Calculated properties

Within r²SCAN+D3(BJ)-ATM, LiGeSi(11-20) surface [R3m, #160] (11.6 Å film) (remark: doubtful: it includes the strain energy of another functional's geometry) is found to have a surface formation energy of 1.1 J/m2.
When GaSe (phase not stated) is measured, the electron affinity is 3.35 eV. A sheet of β-GaSe [P63/mmc] (1 layer) was studied in DFT (LDA), where its CBM depth below vacuum equals 4.2 eV.
Within DFT-PBE, Si replacing N (Si_N) (next to 3 Al and 3 Y) in yttrium indium aluminum nitride (YInAlN3) [P3m1, #156] (1 in 12) is found to have a substitution energy E_sub of 4.5 eV.
ordered Ga0.2Al0.8P(1 0 0) surface [Imm2, #44] (3.9 Å film) was studied in HSE06@PBE, where its calculated energy band gap equals 2.9 eV.